## AlGa₂Sb₃ [No. 156]
PBE+SOC results
remark: doubtful: it includes the strain energy of another functional's geometry
energy of formation: -0.16 eV per atom

## AlGaIn₄N₆ [No. 156]
DFT-LDA results
remark: doubtful: it includes the strain energy of another functional's geometry
energy of formation: -0.61 eV per atom

## Hf3Ti3PtAl2 [Amm2]
MACE-MPA-0 (machine-learned potential) results
energy of formation: -0.40 eV per atom

## K5LiSe3 [P-62m]
DFT-LDA results
remark: doubtful: it includes the strain energy of another functional's geometry
energy of formation: -1.01 eV per atom

## ordered SrZr₀.₅Ti₀.₅O₃ [No. 124]
DFT (PBEsol) results
energy of formation: -3.32 eV per atom

## Sc₂YN₃ [No. 164]
DFT (PBE) results
energy of formation: -1.81 eV per atom

## Co₃LuP₂ [No. 191]
PET-OMat-S (machine-learned potential) results
energy of formation: -0.79 eV per atom

## niobium nitride [No. 225]
revPBE results
energy of formation: -1.03 eV per atom
experimental value: NbN (phase not stated): formation enthalpy = -236.4 kJ/mol (298.15 K)

## PbTi₃ [No. 194]
DFT (PBE) results
energy of formation: -0.06 eV per atom

## Ni₃Co₃Li₂C₂ [No. 115]
RPBE results
energy of formation: -0.02 eV per atom

## IrRuGeSi [No. 31]
WC results
remark: doubtful: it includes the strain energy of another functional's geometry
energy of formation: -0.48 eV per atom

## Re2SeTe3 [P21/m]
r2SCAN meta-GGA results
remark: doubtful: it includes the strain energy of another functional's geometry
energy of formation: -0.08 eV per atom

## PbGe₃Te₄ [No. 65]
DFT (PBE) results
energy of formation: -0.13 eV per atom

## ordered RuCl₁.₅Br₁.₅ [No. 6]
PBE+D3(BJ) results
energy of formation: -0.58 eV per atom

## hafnium germanate [No. 115]
revPBE results
remark: doubtful: it includes the strain energy of another functional's geometry
energy of formation: -2.09 eV per atom

## W2SeTe3 [C2/m]
DFT-LDA results
energy of formation: -0.12 eV per atom

## BeCd₃S₃Se [No. 160]
PET-OMAD-S (machine-learned potential) results
energy of formation: -0.68 eV per atom

## GeBiInS₄ [No. 119]
DFT-LDA results
energy of formation: -0.39 eV per atom

## YGa3N4 [Pmmm]
DFT (PBE) results
remark: doubtful: it includes the strain energy of another functional's geometry
energy of formation: -0.31 eV per atom

## TaPtSe2Te2 [Pm]
DFT-LDA results
remark: doubtful: it includes the strain energy of another functional's geometry
energy of formation: -0.40 eV per atom

## Co₄MoTi [No. 216]
DFT (PBE) results
remark: doubtful: it includes the strain energy of another functional's geometry
energy of formation: -0.06 eV per atom

## ordered Si₀.₅Sn₀.₅ [No. 119]
r2SCAN meta-GGA results
energy of formation: 0.47 eV per atom

## Ti₃Sr₂BaO₉ [No. 123]
r2SCAN+rVV10 results
remark: doubtful: it includes the strain energy of another functional's geometry
energy of formation: -3.56 eV per atom

## Sb₂Os₂O₇ [No. 227]
SevenNet-0 (machine-learned potential) results
energy of formation: -1.05 eV per atom

## ordered Al₀.₂₅In₀.₅Ga₀.₂₅N [No. 8]
DFT (PBE) results
energy of formation: -0.32 eV per atom

## PdPtGeSi [No. 11]
AM05 results
remark: doubtful: it includes the strain energy of another functional's geometry
energy of formation: -0.60 eV per atom

## SnTiS₂Se₂ [No. 156]
DFT-LDA results
remark: doubtful: it includes the strain energy of another functional's geometry
energy of formation: -0.86 eV per atom

## VHfN₂ [No. 156]
optB86b-vdW results
remark: doubtful: it includes the strain energy of another functional's geometry
energy of formation: -1.55 eV per atom

## Sb₂GeO₅ [No. 36]
MACE-MPA-0+D3(BJ) (machine-learned potential) results
energy of formation: -1.63 eV per atom

## ordered Hf₀.₄Zr₀.₄Ti₀.₂N [No. 166]
MACE-MPA-0 (machine-learned potential) results
energy of formation: -1.77 eV per atom

## Pt₂TaS₆ [No. 12]
r2SCAN+D3(BJ) results
energy of formation: -0.67 eV per atom

## ordered BaTi₀.₅Zr₀.₅O₃ [No. 123]
DFT (PBEsol) results
energy of formation: -3.33 eV per atom